Y<sub>5</sub>Te<sub>7</sub> (C2/m) / r2SCAN+rVV10 / E<sub>form</sub>: -1.67 eV per atom
ZrSeS<sub>2</sub> (P2<sub>1</sub>/m) / HSE06 hybrid DFT / theoretical electronic band gap: 1.19 eV